Calculated properties

Crystal; Space group; System; measured; Functional; Remark; Result
RbLiHfF₆; P312; -; -; GW (G0W0@PBEsol); -; calculated energy band gap 11.0 eV
In₂Ga₅AlAs₈; P3m1; using the In₂Ga₅AlP₈ cell parameters; -; DFT (LDA); -; calculated minimum direct energy gap 0.262 eV
SrPdO₃; P6₃mc; -; -; PET-MAD-S 1.6 (machine-learned potential); -; softest optical mode frequency at q = 0 (negative if unstable) -92.81 1/cm
fluorite CdF₂; -; uniaxially strained by -2.25% along [111]; "unstrained CdF2 (Fm-3m): density = 6.382 g/cm³ (293 K); unstrained CdF2 (cF12, Fm-3m): a = 5.39 Å"; DFT (r2SCAN); -; "cell parameter a 5.397 Å; density ρ 6.360 g/cm³; mean distance to the closest neighbouring atom 2.302 Å; shortest center-to-vertex distance in the Cd coordination polyhedron 2.302 Å; first-shell Cd bond distance (max.) 2.349 Å; mean ε_trans 0.924 %"
TaW7; P4/mmm; -; -; MACE-MPA-0 (machine-learned potential); -; volume 16 Å3/atom
Cu₃AsS₄; P4̄3m; biaxially strained by +0.8% in the (001) plane; -; rMS-RPBEl; -; "mean density of states in a window of roughly ±0.2 eV centred on E_F 0.322 states/eV per atom; strain-induced change in total energy 0.455 meV atom⁻¹; half-trace of the in-plane stress tensor (compression negative) 0.837 GPa"
HfTiMoAu; P4mm; -; -; hybrid DFT (HSE06); -; formation energy per atom -0.3 eV per atom
BaLa2Ag; P4mm; -; -; DFT-PBEsol; -; "elastic modulus C13 18.11 GPa; elastic modulus C33 36.82 GPa; elastic modulus C44 17.39 GPa; polarization-averaged intraband plasma energy 3.375 eV; ω_p (basal plane) 3.337 eV; Drude ħω_p (c-axis component) 3.449 eV"
CsScS2; R3m; -; -; DFT (LDA); -; calculated energy band gap 1.4 eV
Sc6Zn2CO; Fm-3m; -; -; SevenNet-0 (machine-learned potential); -; elastic Debye temperature θ_D 366.5 K
B6Sb5P; P31m; +4.5% shear strain between [11-20] and [0001]; -; DFT (r2SCAN); without LO-TO splitting; maximum zone-center phonon frequency (no LO-TO splitting) 696 1/cm
Cu₂SiSe₃; Imm2; 0.5 GPa; -; HSEsol; -; volume 20 Å3/atom
Ti2SiGe3; C2; -; -; DFT (r2SCAN); -; "mean density of states in a window of roughly ±0.2 eV centred on E_F 0.340 states/eV per atom; polarization-averaged intraband plasma energy 5.062 eV; direction-averaged resistivity scaling figure of merit (ρ_0λ) 13.80 10⁻¹⁶ Ω m²"
α-SnSe; -; -; formation enthalpy = -21.5 kcal/mol, or -0.466 eV/atom (298 K); rVV10; -; formation energy per atom -0.5 eV per atom
HgZn₂Te₃; C2; -; -; Stillinger-Weber (force field); doubtful; softest optical mode frequency at q = 0 (negative if unstable) 37.45 1/cm
ZnSc2GeO6; P-3m1; -; -; r2SCAN+D3(BJ); without LO-TO splitting; maximum zone-center phonon frequency (no LO-TO splitting) 747 1/cm